Calculated properties

| compound | system | functional | remark | bond-averaged H-Ta ICOHP for added H atoms with Ta coordination number 1 [eV] | mean ICOBI per H–Ta bond, added H with 1 Ta neighbors |
|---|---|---|---|---|---|
| bare TaN(100) in the cubic structure following hydrogen adsorption, 5.2 × 10¹⁴ cm⁻² H added | 0.77 nm² cell | r2SCAN+rVV10 | from a provisional projection; r2SCAN+rVV10's magnetism here may be an artefact; the slab may be too thin; the starting surface has a lower form | -4.06 | 0.74 |